Computed values

Compound	Symmetry	Case	Functional	Remark	Result
ordered AlP0.4As0.6	R3m, rhombohedral	+1% biaxial strain in the (0001) plane, other dimensions held	GGA-PBE	-	hole mass (harmonic mean over directions) 0.272 m_e; energy relative to the unstrained cell 2.348 meV/atom; mean in-plane stress, positive in tension 1.722 GPa
NiWO4 (nickel tungstate)	P2/c, monoclinic	+2% uniaxial strain along [100]	r²SCAN	not the ground state	lowest optical phonon at the zone centre (negative if imaginary) 95.14 cm⁻¹
SnAl2HfO6	P4/mmm, tetragonal	-	HSE06@PBE	-	theoretical smallest direct gap 3.157 eV
HgSeWO6	P-421m, tetragonal	-	PBE0@PBE	-	theoretical smallest direct gap 4.631 eV
L12 YAl3	Pm-3m	-	GGA-PBE	-	bulk modulus 75 GPa
Ru2CoPtSi8	R-3m, rhombohedral	-	r²SCAN	doubtful: it includes the strain energy of another functional's geometry	energy of formation -0.34 eV/atom
Cs3HI2	P4/mmm	-	PBE+D3	-	hole mass (harmonic mean over directions) 2.327 m_e
NbTiN2	R3m, rhombohedral	on the lattice of HfTiN2	GGA-PBEsol	-	resistivity times mean free path, ρλ (along c) 11.07 10⁻¹⁶ Ω m²
Cd2C	Fm-3m, cubic	-	r²SCAN	-	bulk modulus 97 GPa
ordered SnS0.25Se0.75	P4/mmm, tetragonal	-	r²SCAN	-	volume 26.5 Å³/atom
K2MgH4	I4/mmm, tetragonal	+1.2% biaxial strain in the (001) plane	LDA (VWN)	-	theoretical band gap 3.14 eV
ZnSnO3	Pca21	-	vdW-DF2	doubtful: it includes the strain energy of another functional's geometry	energy of formation -1.55 eV/atom